Within GGA-PBEsol, TiSi3O8 (space group P3) (on the lattice of GeSi3O8) (remark: doubtful) is found to have a mean distance from the Ti site to its 4 nearest neighbours of 1.795 Å.